DFT results

With r²SCAN+rVV10, we obtain for c-BN (remark: doubtful: it includes the strain energy of another functional's geometry) a ΔE (vs. P63/mmc phase) of 21.78 meV atom⁻¹.

With PW91, we obtain for rhombohedral graphite (C) (R-3m (form 2) before relaxation) (remark: doubtful: it includes the strain energy of another functional's geometry) a ΔE (vs. P63/mmc phase) of -0.33 meV atom⁻¹.